Simulation summary

PET-MAD-S 1.6 (machine-learned potential) run on CaZrP in P4/nmm finished: volume = 21.9 Å³/atom